Computed values

DFT (LDA) predicts that monoclinic (P21/c) ZrO2 with Cr on 6.25% of the cation sites and compensating vacancies on 1.56% of the O sites (stress-free, one quasi-random Zr30Cr2O63 cell) (remark: not checked against measurements) has a mean optical permittivity of 5.39.

DFT (LDA) predicts that Sc-doped monoclinic HfO2 (P21/c) with Sc on 6.25% of cation sites and charge-compensating vacancies on 1.56% of O sites (no applied stress, one SQS realization with cell contents Hf30Sc2O63) (remark: not checked against measurements) has a mean optical permittivity of 4.94.

r2SCAN+rVV10 predicts that t-phase (P42/nmc) ZrO2 with Y dopants on 6.25% of cation sites and both compensating (1.56%) and uncompensated (3.12%) vacancies on the O sublattice (no applied stress, one SQS realization with cell contents Zr30Y2O61) (remark: not checked against measurements) has a mean optical permittivity of 5.46.

DFT (LDA) predicts that polar Pca2₁ HfO2 with cation-site Sc and anion-site H fractions of 3.12% and 1.56% respectively (no applied stress, one SQS realization with cell contents Hf31ScO63H) (remark: not checked against measurements) has a mean optical permittivity of 5.17.

r2SCAN+rVV10 predicts that tetragonal (P42/nmc) HfO2 doped with 18.8 at.% Ge (cation basis) (no applied stress, one SQS realization with cell contents Hf26Ge6O64) (remark: not checked against measurements; the tetragonal cell is distorted, and is tetragonal only on average) has a mean optical permittivity of 4.60.

r2SCAN+rVV10 gives Sc-doped tetragonal (P42/nmc) Hf0.5Zr0.5O2 with Sc on 6.25% of cation sites and compensating vacancies on 1.56% of O sites (epitaxial constraint: polar phase (111), biaxial strain -1%, orientation of lowest energy for this phase, 1 SQS, Hf15Zr15Sc2O63) (remark: not checked against measurements) a mean optical permittivity of 4.89.

DFT-PBEsol gives tetragonal (P42/nmc) HfO2 doped with 12.5 at.% Ce (cation basis) (no applied stress, one SQS realization with cell contents Hf28Ce4O64) (remark: not checked against measurements; the tetragonal cell is distorted, and is tetragonal only on average) a mean optical permittivity of 5.56.

DFT-r2SCAN predicts that ZrO2:Ga,Sc (P21/c monoclinic), Ga on 3.12% and Sc on 3.12% of cation sites, compensating vacancies on 1.56% of O sites (no applied stress, one SQS realization with cell contents Zr30GaScO63) (remark: not checked against measurements) has a mean optical permittivity of 4.81.